Computed values

With PBEsol, we obtain for B substituting for Si in NaInSi2O6 (C2/c) (1 in 8) (remark: doubtful: two programs disagree under PBEsol) a substitution energy of 4.01 eV. With r²SCAN, we obtain for Zn replacing Pd (ZnPd) in LaPdP (P63/mmc) (on 1 of 8 sublattice sites) a substitution energy of 1.55 eV. With HSE06, we obtain for Se replacing P (SeP) (site 1 of 5) in Al3B5P5As3 (P3m1) (on 1 of 15 sublattice sites) (remark: doubtful: the cells may differ in a second way, such as a distortion that only some of them made, so their differences needn't come from the stated change) a substitution energy of 1.58 eV. Calculations on Al replacing Hg (AlHg) (site 2 of 2) in ordered Cd0.25Hg0.75Te (P-4m2) (on 1 of 12 sublattice sites) with LDA yield a substitution energy of -0.04 eV. Calculations on Pb replacing Al (PbAl) (site 2 of 3) in Al3B2P5 (R3m) (on 1 of 9 sublattice sites) with PBEsol yield a substitution energy of 2.98 eV. Calculations on Mg substituting for Ag in Sc4Ag2CuAl (R-3m) (1 in 8) with PBEsol yield a substitution energy of 0.54 eV. With r²SCAN, we obtain for N replacing O (NO) (4-fold site) in Rb2Li2ThO4 (C2/m) (on 1 of 16 sublattice sites) a substitution energy of 5.35 eV. With MACE-MPA-0 (machine-learned potential), we obtain for Zn replacing Cu (ZnCu) in CuAlSe2 (P42/m) (on 1 of 8 sublattice sites) (remark: doubtful: the cell's symmetry or starting geometry may have kept it from a lower structure) a substitution energy of 0.05 eV. Calculations on Mn replacing Mg (MnMg) in geikielite (MgTiO3) (on 1 of 8 sublattice sites) with r²SCAN yield a substitution energy of 2.07 eV. Calculations on Co substituting for Fe in Nb2Fe (I4/mcm) (1 in 8) with PBEsol yield a substitution energy of -0.29 eV. Calculations on Co substituting for Zn (6-fold site) in Zn2TiO4 (P4322) (1 in 8) with PBEsol yield a substitution energy of 1.61 eV. With r²SCAN, we obtain for Ca replacing Ba (CaBa) (site 1 of 2) in Ba3LaTe4 (Cmmm) (on 1 of 12 sublattice sites) a substitution energy of 0.98 eV. With r²SCAN+SOC, we obtain for Cd substituting for Ga in Sc4Ru2GaSn (R-3m) (1 in 4) a substitution energy of 0.87 eV. With r²SCAN, we obtain for P substituting for Sb (5-fold site) in Sr2Ir4SnSb3 (C222) (1 in 9) a substitution energy of -0.57 eV. With PBEsol, we obtain for Na substituting for Ti in half-Heusler TiPtGe (F-43m) (1 in 8) a substitution energy of 3.33 eV. With r²SCAN, we obtain for Ag substituting for Pd (12-fold site) in La3Pd5Si (C2/m) (1 in 20) a substitution energy of 1.02 eV.